Calculated properties

| Formula | Symmetry | Functional | Formation energy [eV/atom] |
|---|---|---|---|
| Pt3 Si1 Y1 | I4mm | r²SCAN | -1.17 |
| Al12 Au7 Ba2 | P-6 | r²SCAN | -0.49 |
| Co3 Ti7 | P6₃mc | r²SCAN | -0.13 |
| B2 C1 Co2 Y2 | C2/m | r²SCAN | -0.44 |